First-principles data

We ran RPBE//rev-vdW-DF2 on AlF adsorbed on Ir(111) (remark: the same calculation in rev-vdW-DF2 missed its lab check on binding energies) and found that its G_ads (harmonic), 10 Pa, 200 °C is -1.83 eV, its G_ads (harmonic), 10 Pa, 300 °C is -1.59 eV and its G_ads (harmonic), 10 Pa, 400 °C is -1.36 eV.
We ran rev-vdW-DF2 on SiH₃F on Co/Si-terminated CoSi(100) (remark: this method missed its lab check on binding energies; some starts fell apart, so it may be short-lived) and found that its G_ads (harmonic), 10 Pa, 200 °C is -0.01 eV, its G_ads (harmonic), 10 Pa, 300 °C is 0.23 eV and its G_ads (harmonic), 10 Pa, 400 °C is 0.46 eV.
We ran r2SCAN+rVV10//rev-vdW-DF2 on H2 adsorbed on Mo(111) (remark: the same calculation in rev-vdW-DF2 missed its lab check on binding energies) and found that its G_ads (harmonic), 10 Pa, 200 °C is 0.64 eV, its G_ads (harmonic), 10 Pa, 300 °C is 0.83 eV and its G_ads (harmonic), 10 Pa, 400 °C is 1.02 eV.
We ran rev-vdW-DF2 on TaF₃ adsorbed on the nitrogen-terminated (101̄1) face of epsilon-phase TaN (remark: this method missed its lab check on binding energies) and found that its G_ads (harmonic), 10 Pa, 200 °C is -3.48 eV, its G_ads (harmonic), 10 Pa, 300 °C is -3.20 eV and its G_ads (harmonic), 10 Pa, 400 °C is -2.93 eV.